{"formula": "BaMnO6Pt", "sg": "#149", "xc": "r2SCAN meta-GGA", "C11 [GPa]": 202, "C12 [GPa]": 107, "C13 [GPa]": 58.7, "C33 [GPa]": 114, "C44 [GPa]": 34.4, "C15 [GPa]": -16.0}
{"formula": "NiP", "sg": "Pbca", "xc": "r2SCAN meta-GGA", "average Ni Bader charge [e]": 0.23, "average P Bader charge [e]": -0.23}
{"formula": "AlCa2Pd2", "sg": "#15", "xc": "r2SCAN meta-GGA", "C46 [GPa]": 4.2}
{"formula": "Bi2Pd5", "sg": "#12", "xc": "r2SCAN meta-GGA", "DOS at the Fermi level [per eV per atom]": 0.40}